Calculated properties

Within r2SCAN+rVV10, one Si atom on free-standing monolayer 1H-MoS$_2$ with two S vacancies, one in each face and as close as they can be (remark: barely checked against measurements) is found to have a binding energy at the most stable site (relative to the free atom, positive if bound) of 4.20 eV.
Within rev-vdW-DF2//r2SCAN+rVV10, the reaction NH3 → NH2* + H* (dissociative adsorption) on uncovered Ag(111) surface (surface cell area 1.15 nm²) (remark: r2SCAN+rVV10 missed its lab check on barriers) is found to have a surface reaction barrier from the adsorbed reactant, E$_{act}$ of 2.17 eV, a transition-state energy relative to the separated reactants of 1.68 eV and a reverse activation energy of 0.69 eV.
Within r2SCAN with half a core hole, an O atom (neighbours Ga at 1.83 Å (which has 4 O), Ga at 1.87 Å (4 O), In at 2.36 Å (6 O)) in InGaZnO$_4$ (amorphous, low density, 4.75 g/cm³) (lower-energy rearrangement of defect-free quenched sample 8, with a broadening of 1 eV, photon energies calibrated to the peak measured for ZnO) (remark: such values missed their lab check; a learned potential made the glass) is found to have an O K-edge absorption onset at a cross section of 0.25 Mb of 531.83 eV, a center of gravity of the O K-edge absorption from 528 to 548 eV of 538.83 eV, an energy of the 1st of 3 peaks in the oxygen K-edge X-ray absorption spectrum of 534.8 eV, a position of the 2nd of 3 oxygen K-edge absorption peaks of 540.2 eV and an O K-edge XAS peak energy E$_{peak}$ (3rd of 3) of 544.4 eV.
The reaction Zr* + 4 F* + 3 Sn(acac)2(g) → Zr vacancy + ZrF(acac)3(g) + 3 SnF(acac)(g) at a top Zr atom (originally bonded to 6 F) on amorphous ZrF4 (1.39 nm² cell) was studied in rev-vdW-DF2//r2SCAN+rVV10 (remark: r2SCAN+rVV10 missed its lab check on which materials etch; one site of one small amorphous model), where its ΔE$_{rxn}$ per atom removed (overall reaction) equals 1.70 eV.
the gas-phase protolysis TiH3I + H2 → TiH4 + HI was studied in ωB97X-D3(BJ), where its d(Ti-I) for the reacting bond of reactant 1 equals 2.51 angstrom, its MBO(Ti–I) for the reacting bond in the first reactant equals 1.20, its q$_{Hirshfeld}$(Ti) in the first reactant equals 0.46 e, its second-reactant H-H bond length for the bond that reacts equals 0.76 angstrom and its Mayer bond order (MBO) of the second reactant's reacting H–H bond equals 1.00.
Within a mean-field microkinetic model on optB88-vdW//rev-vdW-DF2 (worse than guessing on published processes), thermal ALD of NiSi with an allylcyclopentadienylnickel half-cycle followed by a Si$_2$H$_6$ half-cycle on Ni/Si-terminated NiSi(010), axis setting b < a < c (doses: 10 Pa for 2 s then 100 Pa for 10 s, with 5 s purges) (remark: this model missed its lab check; growth from the precursor alone may be false; the precursor already loosens a ligand as it lands; the model has no sink for the precursor's carbon, so any that stays limits growth; saturation is unsure, as dense layers rebuild the surface; near this end, the deposit may be partly another silicide or the metal) is found to have a bottom of the ALD process temperature window, scan of 50–400 °C of 50 °C.
Within PBEsol, the band of the Mo-F stretch of F bonded to Mo (the higher in wavenumber of 2 such; one mode per cell) at the reacting site before the step O-H* + O-MoF5* → (O)2MoF4* + HF (earlier: MoF6 binds at O-H and loses F as HF) on hydroxylated alpha-Al$_2$O$_3$ (0001) carrying 15.3 × 10¹⁴ bridging OH/cm² (1.4 nm² supercell) (remark: such values missed their lab check in r2SCAN+rVV10) is found to have a harmonic frequency ω of 663 1/cm.
Within rev-vdW-DF2, the sublimation of solid VF$_5$ to gaseous VF$_5$ (chain structure, space group Pnma, 8 formula units per primitive cell) (remark: this method missed its lab check on differences between like compounds; probably too high, as the crystal has no thermal expansion or disorder) is found to have an entropy of sublimation at 298 K and 1 bar of 176 J/(mol K).
a free-standing (110)-oriented anatase TiO$_2$ film (I41/amd, 12 cation layers thick) (H$_2$O uptake: 3 per 25 Å² per face) was studied in PBEsol on r2SCAN+rVV10 geometries (remark: the same calculation in r2SCAN+rVV10 missed its lab check), where its γ$_{surf}$ (mean of both faces, relative to the crystal and free H2O at 0 K) equals -0.81 J m⁻² and its binding energy per adsorbed H$_2$O relative to the pristine film (negative for favorable binding) equals -1.059 eV.
Within PBEsol on r2SCAN geometries, Ga substituting for Pd in amorphous Pd$_{80}$Si$_{20}$ (mean value over the sites sampled) (remark: not checked against measurements; a learned potential made the glass; some hops end in hardly any well; only 1 site gave a value; sites were chosen for an easy hop of the host's atom) is found to have a barrier to jump into a neighbouring Pd vacancy of 0.18 eV.
Within optB86b-vdW on r2SCAN geometries, Fe migration by the vacancy mechanism in Au (space group Fm-3m) (on Au's site, paired with a vacancy of Au) (remark: not checked against measurements) is found to have a barrier to long-range 3D migration of 0.84 eV, a peak energy of the highest impurity–vacancy exchange step, measured from the most strongly bound impurity–vacancy pair of 0.84 eV and a solute–vacancy binding enthalpy at 0 K (positive when the pair is bound) of 0.02 eV.
the reaction SiH3CH3* → CH3* + SiH3* on Ni-terminated δ-Ni2Si(100) (axes b < a < c) precovered with 2.9 CH2CHCH2 per nm² (1.05 nm² surface supercell) was studied in r2SCAN+rVV10//rev-vdW-DF2 (remark: the same calculation in rev-vdW-DF2 missed its lab check on clean surfaces' barriers; the layer rearranges into a higher form than its reference, and a lower one may exist; the barrier may be too high, as the path starts above the reactants' lowest state; an earlier saddle may be higher), where its transition-state energy relative to the adsorbed reactant equals 1.41 eV and its transition-state energy relative to the separately adsorbed products equals 1.13 eV.
An interstitial vanadium atom in zinc-blende GeSi (space group F$\bar{4}$3m, No. 216) (an ordered alloy, charge 0, spin 1/2, about C3v symmetry, nucleus: V with 4 Si at 2.42 to 2.53 Å and 6 Ge at 2.78 to 2.85 Å, part of the defect and with the most spin) was studied in DD-PBE0 on HSE06 geometries (remark: not checked against measurements; the ground state is unsure), where its C$_Q$(⁵¹V) equals -1.66 MHz.
A Ga atom (neighbours O at 1.78, 1.86 and 1.89 Å; H at 1.53 Å; nearest metal Zn at 3.21 Å; 1.53 Å from the defect) at an O vacancy holding one H (charge -1; as H on metal; the missing O was bonded to 3 Ga; nearest metals Ga at 1.6 Å, Ga at 1.7 Å, Ga at 2.1 Å, Ga at 3.4 Å and Ga at 3.5 Å) in amorphous multicomponent oxide with In, Ga and Zn cations in a mole ratio of 1:4:1 was studied in LAK ΔSCF on r2SCAN geometries (remark: not checked against measurements; a learned potential made the glass; metals trap two of the electrons, and in HSE06 such forms are almost never as stable as charge +1; without the cell's charged background, about 0.2 eV higher per unit of positive charge), where its XPS chemical shift ΔE$_b$ of the Ga 2p level relative to its mean in the defect-free film equals -0.53 eV.
the reaction Cu(acac)* → Cu(CH3C(O)CHC(CH2)O)* + H* on Al/Cu-terminated η2-CuAl(001) (axes b < c < a) (acac: acetylacetonate) was studied in rev-vdW-DF2 (remark: this method puts whole depositions too far uphill), where its ΔE$_{rxn}$ (species adsorbed separately) equals -0.24 eV.
Within CCSD(T)//ωB97X-D3(BJ), the reaction of VOCl$_3$ with HCOOH to form VO(HCOO)Cl$_2$ and HCl in the gas phase (remark: the same calculation in ωB97M-V missed its lab check on activation energies; its basis overbinds saddles with such heavy atoms, so the barrier is probably too low) is found to have a ΔH‡(298 K) relative to separated reactants on the singlet surface of 28.6 kJ/mol.